Calculated properties

We ran LDA on the (100) tetragonal Sc2S2Se surface in I-4m2 (9.4 Å thick layer) and found that its mean distance to the nearest neighbour is 2.467 Å, its distance between the film's outermost nuclei is 7.949 Å and its shortest distance between two atoms is 2.328 Å. When the (11-20) rhombohedral ordered PbS0.5Se0.5 surface in R-3m (6.5 Å thick layer) is calculated with GGA-PBE, the mean distance to the nearest neighbour is 2.931 Å, the distance between the film's outermost nuclei is 4.305 Å and the shortest distance between two atoms is 2.883 Å. We ran GGA-PBE on the (110) tetragonal AlCuTe2 surface in I-42d (10.8 Å thick layer) and found that its mean distance to the nearest neighbour is 2.583 Å, its distance between the film's outermost nuclei is 9.427 Å and its shortest distance between two atoms is 2.522 Å. We ran GGA-PBEsol on the (11-20) trigonal Cd2MgPAs surface in P3m1 (6.3 Å thick layer) and found that its mean distance to the nearest neighbour is 2.613 Å, its distance between the film's outermost nuclei is 4.910 Å and its shortest distance between two atoms is 2.533 Å. We ran GGA-PBEsol on the (001) surface of CrSi in P213 (11.4 Å film) (remark: doubtful) and found that its mean distance to the nearest neighbour is 2.300 Å, its distance between the film's outermost nuclei is 9.973 Å and its shortest distance between two atoms is 2.207 Å. We ran PBE+D3(BJ) on a sheet of LiGaCl4 in C2/m (2 layers) and found that its mean distance to the nearest neighbour is 2.382 Å, its height between the outermost atoms is 8.644 Å and its mean spacing of the layers is 5.845 Å. We ran GGA-PBEsol on the (110) surface of Heusler MnCo2Si in Fm-3m (5.9 Å film) and found that its mean distance to the nearest neighbour is 2.350 Å, its distance between the film's outermost nuclei is 4.144 Å and its shortest distance between two atoms is 2.280 Å. We ran GGA-PBEsol on the (10-10) surface of delafossite CuInO2 in R-3m (5.7 Å film) and found that its mean distance to the nearest neighbour is 1.858 Å and its shortest distance between two atoms is 1.722 Å.